## Nb1 O4 V1 (space group P4̄m2)
GGA-PBEsol results
formation energy per atom: -2.47 eV/atom